MoO2Br2(a) → MoO2Br(a) + Br(a) on the Mo(110) surface with a preadsorbed hydrogen density of 10.7 atoms/nm², 1.12 nm² cell
functional: harmonic transition-state theory on RPBE//rev-vdW-DF2
remark: the layer rearranges into a higher form than its reference, and a lower one may exist; may be too fast, as any rise to the separated fragments isn't counted
log10(sr) at 300 °C, with sr the reactive sticking coefficient without blocking by the layer: 0.0

reaction H2* → 2 H* on Al-terminated θ-CuAl2(001) precovered with 9.6 Cl per nm², 1.46 nm² cell
functional: harmonic transition-state theory on rev-vdW-DF2
remark: this method missed its lab check on clean surfaces' barriers; the layer has a lower arrangement that the search missed; the saddle has no imaginary mode on a rigid slab; the surface itself rearranges; may include a further rebuilding of the surface; DFT didn't follow the whole path
log10(sr) at 300 °C, with sr the reactive sticking coefficient without blocking by the layer: -9.5

reaction Rh(EtCp)(chd)* → Rh(cyclo[C(CHCH3)CHCHCHCH])(chd)* + H* on Rh(111) precovered with 10.2 H per nm², 1.57 nm² cell, chd: 1,3-cyclohexadiene
functional: harmonic transition-state theory on r2SCAN+rVV10//rev-vdW-DF2
remark: the same calculation in rev-vdW-DF2 missed its lab check on clean surfaces' barriers; any barrier to entering the layer is left out; the slab's lower magnetic state isn't used; may be too fast, as any rise to the separated fragments isn't counted
log10(sr) at 300 °C, with sr the reactive sticking coefficient without blocking by the layer: 0.0

reaction Ru(C6H6)(chd)* → Ru(chd)* + C6H6* on Ru(0001) precovered with 3.8 NH per nm², 1.59 nm² cell, chd: 1,3-cyclohexadiene
functional: harmonic transition-state theory on optB88-vdW//rev-vdW-DF2
remark: the same calculation in rev-vdW-DF2 missed its lab check on clean surfaces' barriers; the path may rise further; any barrier to entering the layer is left out; only an estimate, as no saddle converged; may be too fast, as any rise to the separated fragments isn't counted
log10(sr) at 300 °C, with sr the reactive sticking coefficient without blocking by the layer: -3.3

the reaction (CH3)3CNH2* → CH3C(CH2)(CH3)NH2* + H* on Ir(111) precovered with 11.6 F per nm², 1.03 nm² cell
functional: harmonic transition-state theory on rev-vdW-DF2
remark: this method missed its lab check on clean surfaces' barriers; any barrier to entering the layer is left out; may be too fast, as any rise to the separated fragments isn't counted
log10(sr) at 300 °C, with sr the reactive sticking coefficient without blocking by the layer: 0.0

the reaction SiH3OC(CH3)(CHC(CH3)(O))* → SiH2OC(CH3)(CHC(CH3)(O))* + H* on Sc/Si-terminated ScSi(010) (axes c < a < b)
functional: harmonic transition-state theory on r2SCAN+rVV10//rev-vdW-DF2
remark: the same calculation in rev-vdW-DF2 missed its lab check on barriers; it probably has a faster way to split
log10 of the reaction probability per gas-surface collision at 300 °C: 0.0